Computed values

r2SCAN meta-GGA predicts that V$_{2}$FeBe$_{3}$ in P6$_{3}$/mmc has a highest magnetic moment on any atom of 2.05 Bohr magnetons, a saturation magnetization of 0.00 T, a Fermi-level spin polarization magnitude of 0.0 % and an energy of the lowest non-ferromagnetic order relative to the ferromagnetic state of -30 meV per magnetic atom.